First-principles data

Q: What does r²SCAN give for Sn₂TiLu₃N₂ (P3m1, No. 156)?
A: The formation energy from the elements is -1.23 eV/atom.

Task: estimate the r²SCAN result for RbRhS2 (R3m).
Answer: formation energy from the elements -0.92 eV/atom

Task: estimate the SCAN result for PbSnLa₄Ge₄ (P4/m, No. 83) (remark: doubtful: it includes the strain energy of another functional's geometry).
Answer: formation energy from the elements -0.89 eV/atom

Task: estimate the r²SCAN result for c-Zr3N4 (I-43d).
Answer: formation energy from the elements -1.80 eV/atom

Q: What does r²SCAN give for TaRb₃Se₃Te (Cmc2₁, No. 36)?
A: The formation energy from the elements is -1.25 eV/atom.

Q: What does HSE give for Cd₄La₃ (Immm, No. 71)?
A: The formation energy from the elements is -0.36 eV/atom.

Task: estimate the r²SCAN+D3(BJ) result for Zn₂KBO₃F₂ (R32, No. 155) (remark: doubtful: it includes the strain energy of another functional's geometry).
Answer: formation energy from the elements -2.35 eV/atom

Task: estimate the GGA-PBEsol result for Ti₂Mg₂SrO₇ (Cm, No. 8) (ordered Cm structure with 50% unlike-atom pairs) (remark: doubtful: it relaxed to a cell whose proportions differ from the given one's by over 8%).
Answer: formation energy from the elements -2.93 eV/atom

Task: estimate the PET-OMat-S (machine-learned potential) result for Al₈Cu₃CoRu₄ (Amm2, No. 38).
Answer: formation energy from the elements -0.52 eV/atom

Q: What does LAK give for TiKSe₂ (C2/c, No. 15) (remark: doubtful: it includes the strain energy of another functional's geometry)?
A: The formation energy from the elements is -1.38 eV/atom.

Q: What does r²SCAN+rVV10 give for ZrSi4C3Ge2 (Imm2)?
A: The formation energy from the elements is 0.07 eV/atom.

Task: estimate the GGA-PBEsol result for AlW₅Ta₆ (Immm, No. 71).
Answer: formation energy from the elements -0.10 eV/atom

Q: What does MACE-MPA-0 (machine-learned potential) give for W₅Ta₂Cu (Pm, No. 6)?
A: The formation energy from the elements is 0.11 eV/atom.

Q: What does PET-OMat-S (machine-learned potential) give for ordered GeS₀.₈Se₁.₂ (P3m1, No. 156) (remark: doubtful: it includes the strain energy of another functional's geometry)?
A: The formation energy from the elements is -0.12 eV/atom.

Q: What does PET-OMat-S (machine-learned potential) give for Pt3Co2 (Cmmm)?
A: The formation energy from the elements is -0.06 eV/atom.

Task: estimate the rev-vdW-DF2 result for Li₄SrP₂ (Cmmm, No. 65).
Answer: formation energy from the elements -0.65 eV/atom